Simulation summary

Task: estimate the a tunnelling model on HSE06 with spin–orbit coupling result for substitutional B on Si site 1 (1 Ti and 4 Si neighbors) in layer 1 of the a-Ti0.50Si0.50/Si interface (sample 10).
Answer: log10 of the contact resistivity in Ω cm² -8.38

Q: What does a tunnelling model on HSE06 with spin–orbit coupling give for As for Ge in plane 1 (site 2, with 2 Ge and 2 Si as neighbours) at a contact of amorphous Ti0.50(Si,Ge)0.50 on Si0.5Ge0.5, sample 7?
A: The log10 of the contact resistivity in Ω cm² is -9.29.